{"compound": "β-Si3N4 (0001) surface without adsorbates", "system": "surface Si atom (bonded to 3 N, and to O of the adsorbate; 0.3 Å below the adsorbate-free surface's top heavy atom) beside intact adsorbed dicobalt hexacarbonyl tert-butylacetylene, coverage 0.67 per nm²", "method": "HSE06 ΔSCF on r2SCAN+rVV10 geometries", "remark": "its lab check passed, but had no case like this; the surface is metastable, as it has a lower form; partly dissociated, with a bond stretched by over 18%; at best metastable, as a reacted form is lower; a bond of the surface opens", "Si 2p3/2 binding energy (referenced to the vacuum level of the adsorbate-free surface, calibrated to one measured line) [eV]": 107.62, "XPS chemical shift of Si 2p3/2 from the substrate component [eV]": 0.81}